DFT results

crystal	system	method	remark	impurity segregation energy at its preferred segregation site, relative to its preferred site in bulk ruthenium (negative if bound) [eV]
Al at the (21-31) twin boundary in hcp Ru	1.07 solute atoms per nm²	PBEsol	the same calculation in r2SCAN missed its lab check	-0.65